Computed values

[DFT (PBE)] Ta₂TiCN₂ (Cm, No. 8): density = 10.89 g/cm³, mean distance to the nearest neighbour = 2.088 Å, lattice constant a = 10.36 Å, lattice constant b = 5.828 Å, lattice constant c = 5.278 Å, β of the conventional cell = 120.6 °
[RPBE] rock salt lithium chloride (Fm3̄m, No. 225), at 3 GPa: mean electron effective mass = 0.44 electron masses
[DFT (PBE)] iron antimonate (FeSbO₄) (F222, No. 22), biaxially strained by +2.4% in the (100) plane: volume = 13 Å³ per atom
[PET-OMAD-S+D3(BJ) (machine-learned potential)] GeSi₅N₈ (I4̄, No. 82), biaxially strained by +2% in the (110) plane: energy relative to the unstrained cell = 12.35 meV/atom, mean in-plane stress, positive in tension = 9.813 GPa
[PET-OMat-S (machine-learned potential)] TaTiSi₂ (tantalum titanium silicide) (R3̄m, No. 166): lowest optical phonon at the zone centre (negative if imaginary) = 155.9 cm⁻¹
[DFT-LDA] Zn₂SSe (Cm, No. 8): formation energy = -0.8 eV per atom
[DFT (PBE)] Nb-Mn-Al compound Nb₃Mn₈Al (P3m1, No. 156): formation energy = -0.2 eV per atom
[PBE+D4] CdZnSeS (Pmm2), -1% biaxial strain in the (001) plane: volume = 24 Å³ per atom
[PET-OMat-S (machine-learned potential)] B2 ZrZn: shear modulus (Hill average) = 38.39 GPa, Young's modulus (Hill average) = 102.6 GPa, elastic constant C11 = 126.8 GPa, elastic constant C12 = 93.19 GPa, elastic constant C44 = 66.03 GPa, Poisson's ratio (Hill average) = 0.336
[vdW-DF] GaAl₂P₂Sb (Imm2, No. 44): mean electron effective mass = 0.12 electron masses
[DFT (PBE)] Hf₃V₂N₅ (hafnium vanadium nitride) (R3̄m, No. 166), fixed Hf₃Ti₂N₅ cell: net magnetic moment = 0.1 μB per atom
[DFT (PBEsol)] InAl₅N₅Sb (P3m1, No. 156), biaxially strained by +2% in the (0001) plane: density of states within about 0.4 eV of the Fermi level = 0.133 states/eV per atom, energy relative to the unstrained cell = 9.455 meV/atom, mean in-plane stress, positive in tension = 5.569 GPa